Computed values

diamond cubic Si, H-Au pair (Hᵢ–Au_Si), q = 0, S = 1, approx. Cs point group by DD-PBE0 on HSE06 geometries (remark: the ground state is unsure) → net spin on all the Au atoms 0.29 electrons, net spin on all the H atoms 0.05 electrons, net spin on all the Si atoms 1.66 electrons